Computed values

TiSn7O16 in Cmmm by r2SCAN -> net spin moment 0.00 μB per atom
Cs4PrDy2BiS8 in C2/m by r2SCAN (remark: 4f moments left out) -> net spin moment 0.00 μB per atom
CsRb3Ba4Fe2Nb6O24 in R3m by r²SCAN+U -> net spin moment 0.00 μB per atom
ordered Zr0.75Ti0.25O2 in P21/c by r²SCAN+rVV10 -> net spin moment 0.00 μB per atom
scheelite-type DyVO4 by r2SCAN (remark: 4f moments left out) -> net spin moment 0.00 μB per atom
LaO(O2) in Cmcm by r²SCAN+rVV10 -> net spin moment 0.00 μB per atom
TiNbMoSb2Te5 in Cm by r²SCAN+rVV10 -> net spin moment 0.00 μB per atom
Cu2Pt2O3 in I41/amd by r²SCAN+U -> net spin moment 0.00 μB per atom
LiGa2Ge2 in I-42d by r2SCAN -> net spin moment 0.00 μB per atom
Li3Ag3PbBr8 in R-3m by r²SCAN+rVV10 -> net spin moment 0.00 μB per atom
V5CN4 in P-6m2 by r2SCAN (remark: the magnetic order is undecided) -> net spin moment 0.06 μB per atom
KNa8V3O3S9 in Cc by HSE06 -> net spin moment 0.00 μB per atom
Na2Mg2Zn15 in R-3m by r2SCAN -> net spin moment 0.00 μB per atom
MgGe2F6 in Pmn21 by r²SCAN+rVV10 -> net spin moment 0.00 μB per atom
ordered In0.5Al1.5Te3 in Pm by r2SCAN -> net spin moment 0.00 μB per atom
RbK3O in Pmma by PBEsol -> net spin moment 0.00 μB per atom